DFT results

According to r2SCAN, Li3CdTi4Al4Ga4 (space group Fmm2) has a density of states within about 0.4 eV of the Fermi level of 0.372 states/eV per atom and an energy of mixing from CdTiAlGa and LiTiAlGa in the Pmm2 structure of 9.104 meV/atom. At the r2SCAN+SOC level, Th5Pb4 (space group P63/mcm) shows a density of states within about 0.4 eV of the Fermi level of 0.759 states/eV per atom. At the r2SCAN+SOC level, As_Si in Mn5Si3-type Y5Si3 (1 in every 12 substituted) shows a density of states within about 0.4 eV of the Fermi level of 0.574 states/eV per atom. At the HISS level, a vanadium dopant on a niobium site in tetragonal Al3Pd2Nb (space group P4/mmm, tetragonal) (1 in every 4 substituted) shows a density of states within about 0.4 eV of the Fermi level of 0.258 states/eV per atom. At the OFR2 level, tetragonal Pt6YMg (space group P4/mmm, tetragonal) shows a density of states within about 0.4 eV of the Fermi level of 0.740 states/eV per atom. According to rSCAN, Chevrel-phase TlMo6S8 has a density of states within about 0.4 eV of the Fermi level of 0.592 states/eV per atom. At the MS-B86bl level, cubic BiCu4Ag (space group F-43m, cubic) (remark: doubtful) shows a density of states within about 0.4 eV of the Fermi level of 0.237 states/eV per atom. According to r2SCAN, Hf_Cu in cubic Cu3Pt (space group Pm-3m, cubic) (1 in every 24 substituted) has a density of states within about 0.4 eV of the Fermi level of 0.306 states/eV per atom. According to AM05, P_C (site 1 of 3) in orthorhombic Y4C5 (space group Pbam, orthorhombic) (1 in every 20 substituted) (remark: doubtful: the cells may differ in a second way, such as a distortion that only some of them made, so their differences needn't come from the stated change) has a density of states within about 0.4 eV of the Fermi level of 0.341 states/eV per atom. At the AM05 level, V_Pt[0] (5-fold site) in tetragonal Pt3RuZr2Si4 (space group P-4m2, tetragonal) (periodic cell with 30 atoms) shows a density of states within about 0.4 eV of the Fermi level of 0.338 states/eV per atom. According to HSE06, tetragonal Ag2ScSb (space group P4/mmm, tetragonal) has a density of states within about 0.4 eV of the Fermi level of 0.213 states/eV per atom. According to r2SCAN, Ti_Co[0] (site 2 of 4) in trigonal Al2Co8WTi (space group P3m1, trigonal) (periodic cell with 36 atoms) has a density of states within about 0.4 eV of the Fermi level of 0.930 states/eV per atom, a spin polarisation near the Fermi level of -32.44 %, a net spin moment of the cell of 36.19 μB and a largest spin moment on one atom of 1.829 μB.